First-principles data

r2SCAN+rVV10 gives amorphous hafnium yttrium oxynitride (Hf0.53Y0.47O1.24N0.35) (remark: a learned potential made the glass) a harmonic vibrational heat capacity per unit mass at 500 K of 0.363 J g⁻¹ K⁻¹ and a harmonic vibrational heat capacity per unit mass at 600 K of 0.374 J g⁻¹ K⁻¹.